DFT results

According to HISS, interstitial H near the interface of orthorhombic Hf0.5Zr0.5O2(100) on amorphous SiO2 (2.7 Å into the amorphous SiO2 from interface 2, bonded to 1 O at charge +1, bonded to 1 Si + 1 Zr at charge -1) (remark: one site in one model; one charge is only metastable; the same calculation in HSE06 missed its lab check) has a CTL (+1/0) relative to the o-Hf₀.₅Zr₀.₅O₂ VBM of 7.20 eV.